Simulation summary

## hydrogen-containing Σ = 3 (111)[1-10] symmetrical tilt (coherent twin) boundary in face-centred cubic Cu, interstitial occupancy, solute areal density of 1.51×10¹⁴ cm⁻²
r2SCAN results
remark: the solute's site lies off the boundary plane
shortest H-Cu distance: 1.82 Å
Bader charge of the H solute: -0.28 e
expansion normal to the boundary, relative to the clean one: 0.02 Å